Calculated properties

Calculations on Pd2TiNiGe2 (space group P-6m2) with PET-OMat-S (machine-learned potential) yield an energy of formation of -0.35 eV/atom.
With GGA-PBE, we obtain for Eu3PBi (space group P-6m2) an energy of formation of -0.77 eV/atom.
With PET-MAD-S 1.6 (machine-learned potential), we obtain for Sn2NF4I (space group Pmmm) an energy of formation of -1.08 eV/atom.
Calculations on cubic Li3Bi with r²SCAN yield an energy of formation of -0.65 eV/atom. Experimentally, it has a formation enthalpy of -232.3 kJ/mol.
With GGA-PBE, we obtain for Sn2C (space group P-3m1) an energy of formation of 0.93 eV/atom.
With PET-OMat-S (machine-learned potential), we obtain for Ag2Al3 (space group P-3m1) an energy of formation of 0.02 eV/atom.
With GGA-PBE, we obtain for ZrNiGe2Si2 (space group C2) an energy of formation of -0.08 eV/atom.
Calculations on AgCuPdAl (space group F-43m) with r²SCAN yield an energy of formation of -0.32 eV/atom.
Calculations on PdMoS4 (space group Imma) with PET-MAD-S 1.6 (machine-learned potential) yield an energy of formation of -0.44 eV/atom.
With GGA-PBEsol, we obtain for MoMn (space group Cmmm) an energy of formation of 0.12 eV/atom.
With r2SCAN+rVV10, we obtain for Sr2ZrTiO6 (space group P4/mmm) an energy of formation of -3.54 eV/atom.
With GGA-PBE, we obtain for MgBi2SnO6 (space group Cm) an energy of formation of -1.56 eV/atom.
With rSCAN, we obtain for Pd3Zn3SnGe (space group Pm) (remark: doubtful: it includes the strain energy of another functional's geometry) an energy of formation of -0.30 eV/atom.
Calculations on HfSnNO (space group R3m) with GGA-PBE yield an energy of formation of -1.60 eV/atom.
With MACE-MPA-0 (machine-learned potential), we obtain for paraelectric LiNbO3 an energy of formation of -2.61 eV/atom. Experiment gives LiNbO3 (hexagonal, R3c) a formation enthalpy of -1365.2 kJ/mol (298 K).
With PBE+U, we obtain for Sr4RhVO8 (space group P4/mmm) an energy of formation of -2.69 eV/atom.
Calculations on Sb2Fe4O9 (space group Cc) with PBE+U yield an energy of formation of -1.72 eV/atom.
Calculations on In6Se5S (space group Cm) with PBE+D3(BJ) yield an energy of formation of -0.50 eV/atom.
With MACE-MPA-0 (machine-learned potential), we obtain for Ni2CuSn (space group P3m1) an energy of formation of -0.11 eV/atom.
With GGA-PBEsol, we obtain for Ga4PAs2Sb (space group I-42m) an energy of formation of -0.27 eV/atom.
With GGA-PBEsol, we obtain for In3P2As (space group Pmm2) an energy of formation of -0.19 eV/atom.
Calculations on Pb2TiSnO6 (space group Pmm2) with LDA (remark: doubtful: it includes the strain energy of another functional's geometry) yield an energy of formation of -2.05 eV/atom.
Calculations on ZrRuN2 (space group P-3m1) with GGA-PBE yield an energy of formation of -0.34 eV/atom.
With revPBE+D3(BJ), we obtain for AgCu2AuSn2 (space group I4mm) (remark: doubtful: it includes the strain energy of another functional's geometry) an energy of formation of 0.00 eV/atom.